Relaxed structures from a DFT study of gaseous Co(acac)(C4H6); name: (acetylacetonato)(butadiene)cobalt

They can include metastable forms and fragments. An ion may have rearranged or come apart. Learned potentials proposed many of the starting structures.

The neutral form of Co(acac)(C4H6) (9 C, 1 Co, 13 H and 2 O atoms, triplet), relaxed in ωB97X-D3(BJ):
25
pbc="F F F"
Co 0.992 -0.486 -0.092
C -0.584 3.251 -1.14
C -0.517 1.844 -0.593
O 0.626 1.285 -0.7
C -1.668 1.272 -0.026
C -1.771 -0.026 0.528
C -3.103 -0.468 1.096
O -0.839 -0.88 0.603
H -0.304 3.234 -2.205
H 0.159 3.873 -0.618
H -1.58 3.701 -1.031
H -2.568 1.888 -0.013
H -2.967 -0.734 2.156
H -3.881 0.301 1.009
H -3.428 -1.38 0.571
C 2.734 -0.753 1.158
C 2.02 -1.933 0.995
C 1.642 -2.453 -0.3
C 1.961 -1.817 -1.493
H 3.454 -0.402 0.409
H 2.844 -0.325 2.157
H 1.518 -2.373 1.863
H 0.886 -3.244 -0.307
H 2.867 -1.21 -1.603
H 1.507 -2.163 -2.424

The cation of Co(acac)(C4H6) (9 C, 1 Co, 13 H and 2 O atoms, charge +1, quartet), relaxed in ωB97X-D3(BJ):
25
pbc="F F F"
Co 0.874 0.355 -0.11
C -1.834 -2.65 0.828
C -1.301 -1.313 0.406
O -0.014 -1.223 0.383
C -2.18 -0.268 0.072
C -1.813 1.024 -0.333
C -2.858 2.049 -0.662
O -0.593 1.434 -0.456
H -1.46 -2.882 1.837
H -2.931 -2.681 0.827
H -1.443 -3.423 0.149
H -3.247 -0.481 0.134
H -3.876 1.659 -0.547
H -2.708 2.393 -1.697
H -2.72 2.923 -0.006
C 2.723 -0.578 -1.403
C 2.963 0.69 -0.984
C 2.956 1.14 0.436
C 2.704 0.346 1.506
H 2.665 -0.805 -2.472
H 2.657 -1.434 -0.72
H 3.086 1.478 -1.735
H 3.078 2.217 0.596
H 2.636 -0.747 1.44
H 2.637 0.776 2.509

The anion of Co(acac)(C4H6) (9 C, 1 Co, 13 H and 2 O atoms, charge -1, quartet), relaxed in ωB97X-D3(BJ):
25
pbc="F F F"
Co 1.086 -0.418 -0.143
C -0.743 3.426 -1.172
C -0.614 2.006 -0.634
O 0.524 1.484 -0.751
C -1.758 1.405 -0.06
C -1.798 0.097 0.483
C -3.117 -0.398 1.063
O -0.844 -0.717 0.539
H -0.475 3.427 -2.24
H -0.019 4.07 -0.65
H -1.755 3.841 -1.049
H -2.679 1.992 -0.032
H -2.96 -0.673 2.118
H -3.923 0.347 0.995
H -3.419 -1.313 0.527
C 2.685 -0.792 1.164
C 2.164 -2.167 1.02
C 1.806 -2.665 -0.214
C 1.93 -1.841 -1.434
H 3.6 -0.564 0.589
H 2.792 -0.453 2.207
H 1.862 -2.733 1.914
H 1.234 -3.605 -0.247
H 2.946 -1.472 -1.662
H 1.473 -2.285 -2.332
